SiCO4 [P1] by HSE06@PBE → calculated band gap Eg 8.3 eV
InAlO3 [Imma] by PBE0@PBE → calculated band gap Eg 3.9 eV
In3GaSe4 [I-42m] by hybrid DFT (HSE06) (remark: doubtful: the step to a band edge, which was taken from another method's bands, may not hold here) → calculated band gap Eg 0.0 eV
BiSbBr6 [R3], nanosheet, 1L by PBE0@PBE → calculated band gap Eg 4.0 eV